DFT results

DFT (PBEsol) gives cubic Au1 Pt1 [Pm-3m, cubic] (remark: without LO-TO splitting) a highest zone-center phonon frequency of 160 cm⁻¹.